Computed values

We ran r2SCAN+rVV10 on polar orthorhombic (Pca21) Hf0.5Zr0.5O2 with Gd on 6.25% of the cation sites and F on 3.12% of the anion sites (stress-free, one quasi-random Hf15Zr15Gd2O62F2 cell) and found that its V/N_cation is 34.00 Å^3 and its average anion off-centering along the polar direction, relative to the fluorite sites is 0.285 Å.